DFT results

Q: What does transition-state theory on optB88-vdW//r2SCAN+rVV10 give for the reaction [C4H9S]* + MoCl5 → Cl* + [C4H9S]MoCl4 at a full inhibitor layer of butanethiol (bound by BuSH → C4H9S* + ½ H2; 6.1 per nm²), less one molecule per cell, on bare Cu(111) (1.48 nm² cell, gas at 10 Pa) (remark: not checked against measurements; each molecule is taken to wait as the bound ion; from a constrained structure, not a true saddle; the adsorbed precursor is ionized, so this holds only at about one per cell; the top may be a constrained point on the way into the layer; with estimated vibrations)?
A: The log10(r_net / s⁻¹) per site at 250 °C, competing reactions neglected is 4.1, the log10(r_net / s⁻¹) per site at 400 °C, competing reactions neglected is 4.1 and the log10(r_net / s⁻¹) per site at 550 °C, competing reactions neglected is 4.0.

Task: estimate the transition-state theory on r2SCAN+rVV10 result for the reaction O-H* + MoO2Cl2 → O-MoO2Cl* + HCl at a full inhibitor layer of ethanol (bound by EtOH + OH* → C2H5O* + H2O; 4.1 per nm²), less one molecule per cell, on amorphous TiO2 with 4.1 OH per 100 Å² of surface (1.46 nm² cell, gas at 10 Pa) (remark: not checked against measurements; from a constrained structure, not a true saddle; one patch of a glass that a learned potential made; the products lie above the transition state; with estimated vibrations).
Answer: log10(r_net / s⁻¹) per site at 250 °C, competing reactions neglected -0.5, log10(r_net / s⁻¹) per site at 400 °C, competing reactions neglected 0.6 and log10(r_net / s⁻¹) per site at 550 °C, competing reactions neglected 0.7

Q: What does transition-state theory on rev-vdW-DF2//r2SCAN+rVV10 give for the reaction HfCpCl3 → Hf(C5H5)Cl2* + Cl* (HfCpCl3 = trichloro(cyclopentadienyl)hafnium) at a full inhibitor layer of butanethiol (bound by BuSH → C4H9* + S* + ½ H2; 2.7 per nm²), less one molecule per cell, on clean (110) surface of tungsten (1.48 nm² cell, gas at 10 Pa) (remark: not checked against measurements; the product can fall back, so it assumes a further step that takes 1 s; with estimated vibrations)?
A: The log10(r_net / s⁻¹) per site at 150 °C, competing reactions neglected is 0.8, the log10(r_net / s⁻¹) per site at 250 °C, competing reactions neglected is 0.4 and the log10(r_net / s⁻¹) per site at 350 °C, competing reactions neglected is -1.6.

Task: estimate the transition-state theory on r2SCAN+rVV10 result for the reaction MoOF4 → MoOF3* + F* at a full inhibitor layer of bis(dimethylamino)dimethylsilane (bound by SiMe2(NMe2)2 → SiC4H12N* + C2H6N*; 1.1 per nm²) on clean TiN(100) (1.78 nm² cell, gas at 10 Pa) (remark: not checked against measurements; its electronic state is in doubt; the product can fall back, so it assumes a further step that takes 1 s; with estimated vibrations).
Answer: log10(r_net / s⁻¹) per site at 250 °C, competing reactions neglected -1.8, log10(r_net / s⁻¹) per site at 400 °C, competing reactions neglected -1.3 and log10(r_net / s⁻¹) per site at 550 °C, competing reactions neglected -1.0

Q: What does transition-state theory on r2SCAN+rVV10 give for the reaction HfCp(OMe)3 → Hf(C5H5)(OMe)2* + OMe* (with one of the surface's OH pulled off it and onto the Hf; HfCp(OMe)3 = (cyclopentadienyl)trimethoxohafnium) on hydroxylated monoclinic ZrO2 (-111) surface with a bridging OH density of 4.5 nm⁻² (1.33 nm² cell, gas at 10 Pa) (remark: this method missed its lab check on sticking probabilities; includes a rearrangement of the surface; the product can fall back, so it assumes a further step that takes 1 s; the product is barely a minimum; with estimated vibrations)?
A: The log10(r_net / s⁻¹) per site at 150 °C, competing reactions neglected is -11.1, the log10(r_net / s⁻¹) per site at 250 °C, competing reactions neglected is -8.8, the log10(r_net / s⁻¹) per site at 350 °C, competing reactions neglected is -7.2 and the log10(r_net / s⁻¹) per site at 450 °C, competing reactions neglected is -6.0.

Task: estimate the transition-state theory on r2SCAN+rVV10 result for the reaction MoF5* + H2 → MoHF4* + HF on model SiOCH surface (methylated a-SiO2, 2.8 Si-CH3 and 1.4 OH per nm²) bearing O-MoF5* formed from O-H* and MoF6 with release of HF (1.45 nm² cell, gas at 10 Pa) (remark: not checked against measurements; one patch of a glass that a learned potential made; the slab may have a lower form).
Answer: log10(r_net / s⁻¹) per site at 150 °C, competing reactions neglected -16.1, log10(r_net / s⁻¹) per site at 250 °C, competing reactions neglected -12.6, log10(r_net / s⁻¹) per site at 350 °C, competing reactions neglected -10.2 and log10(r_net / s⁻¹) per site at 450 °C, competing reactions neglected -8.5

Task: estimate the transition-state theory on rev-vdW-DF2//r2SCAN+rVV10 result for the reaction Ru(tmm)(CO)3 → Ru(tmm)(CO)2* + CO (Ru(tmm)(CO)3 = tricarbonyl(trimethylenemethane)ruthenium) at a full inhibitor layer of butanal (bound by butanal → C4H8O*; 0.9 per nm²) on a-Si3N4 slab terminated by NH2 (4.3 nm⁻²) and NH (4.3 nm⁻²) (1.16 nm² cell, gas at 10 Pa) (remark: not checked against measurements; an unconfirmed saddle; its edge-sharing tetrahedra may be unusually reactive; one patch of a glass that a learned potential made; the slab has a lower form; with estimated vibrations).
Answer: log10(r_net / s⁻¹) per site at 150 °C, competing reactions neglected -13.0, log10(r_net / s⁻¹) per site at 250 °C, competing reactions neglected -10.5 and log10(r_net / s⁻¹) per site at 350 °C, competing reactions neglected -8.8

Task: estimate the transition-state theory on optB88-vdW//r2SCAN+rVV10 result for the reaction Hf(OtBu)4 → Hf(OtBu)3* + OtBu* (Hf(OtBu)4 = tetrakis(tert-butoxo)hafnium) at a full inhibitor layer of bis(dimethylamino)dimethylsilane (bound by SiMe2(NMe2)2 → SiC6H17N2* + ½ H2; 1.9 per nm²) on clean (0001) surface of ruthenium (1.57 nm² cell, gas at 10 Pa) (remark: not checked against measurements; from a constrained structure, not a true saddle; the final products' energy is unknown; the inhibitors move aside, over an unknown barrier; with estimated vibrations).
Answer: log10(r_net / s⁻¹) per site at 150 °C, competing reactions neglected -41.6, log10(r_net / s⁻¹) per site at 250 °C, competing reactions neglected -34.7 and log10(r_net / s⁻¹) per site at 350 °C, competing reactions neglected -30.0

Task: estimate the transition-state theory on rev-vdW-DF2//r2SCAN+rVV10 result for the reaction C4H9S* → C4H8 + S* + H* at a full inhibitor layer of butanethiol (bound by BuSH + OH* → C4H9S* + H2O; 4.1 per nm²) on OH-terminated a-WO3 (4.1 OH/nm²) as a model for tungsten native oxide (1.46 nm² cell) (remark: r2SCAN+rVV10 missed its lab check on layers' densities and losses; one patch of a glass that a learned potential made; the loss may only thin the layer).
Answer: log10(r_net / s⁻¹) per site at 150 °C, competing reactions neglected -5.6, log10(r_net / s⁻¹) per site at 250 °C, competing reactions neglected -2.1, log10(r_net / s⁻¹) per site at 350 °C, competing reactions neglected 0.3 and log10(r_net / s⁻¹) per site at 450 °C, competing reactions neglected 2.0

Q: What does transition-state theory on rev-vdW-DF2//r2SCAN+rVV10 give for the reaction [C4H7O]* + Hf(NMe2)4 → NMe2* + [C4H7O]Hf(NMe2)3* (Hf(NMe2)4 = tetrakis(dimethylamido)hafnium) at a full inhibitor layer of butanal (bound by butanal → C4H7O* + ½ H2; 5.9 per nm²), less one molecule per cell, on bare Mo(110) (1.54 nm² cell, gas at 10 Pa) (remark: not checked against measurements; from a constrained structure, not a true saddle; the final products' energy is unknown; with estimated vibrations)?
A: The log10(r_net / s⁻¹) per site at 150 °C, competing reactions neglected is -49.0, the log10(r_net / s⁻¹) per site at 250 °C, competing reactions neglected is -40.9 and the log10(r_net / s⁻¹) per site at 350 °C, competing reactions neglected is -35.3.

Task: estimate the transition-state theory on r2SCAN+rVV10 result for the reaction O-H* + HfCp2Me2 → O-Hf(C5H5)2Me* + CH4 (HfCp2Me2 = bis(cyclopentadienyl)dimethylhafnium) at a full inhibitor layer of butanethiol (bound by BuSH + OH* → C4H9S* + H2O; 3.3 per nm²), less one molecule per cell, on amorphous HfO2 with 6.7 OH per nm² (1.19 nm² cell, gas at 10 Pa) (remark: not checked against measurements; from a constrained structure, not a true saddle; one patch of a glass that a learned potential made; the top may be a constrained point on the way into the layer; with estimated vibrations).
Answer: log10(r_net / s⁻¹) per site at 150 °C, competing reactions neglected 1.1, log10(r_net / s⁻¹) per site at 250 °C, competing reactions neglected 0.4 and log10(r_net / s⁻¹) per site at 350 °C, competing reactions neglected -0.1

Task: estimate the transition-state theory on optB88-vdW//r2SCAN+rVV10 result for the reaction RuO3(OH)* + H2 → RuHO3* + H2O on Cu2O(100) with 5.6 bridging OH per nm² (a model of copper's native oxide), carrying the product of O-H* + RuO4 → O-RuO3(OH)* (1.43 nm² cell, gas at 10 Pa) (remark: not checked against measurements; a higher saddle may lie on the way; a lower path may exist; a spin crossing wasn't calculated; its electronic state is in doubt; the precursor's own reaction is doubtful; with estimated vibrations).
Answer: log10(r_net / s⁻¹) per site at 150 °C, competing reactions neglected -12.2, log10(r_net / s⁻¹) per site at 250 °C, competing reactions neglected -9.3, log10(r_net / s⁻¹) per site at 350 °C, competing reactions neglected -7.4 and log10(r_net / s⁻¹) per site at 450 °C, competing reactions neglected -6.0